1. Bi2SnSe4 in R-3m: r2SCAN+rVV10 net magnetization 0.00 μ_B/atom
2. SnAs2S6 in R3: r2SCAN+rVV10 net magnetization 0.00 μ_B/atom